With MACE-MPA-0+D3(BJ) (machine-learned potential), we obtain for Ti2Ni2SiGe (space group P-4m2) an enthalpy of mixing ΔH_mix from the F-43m end members TiNiSi and TiNiGe of -1.554 meV per atom.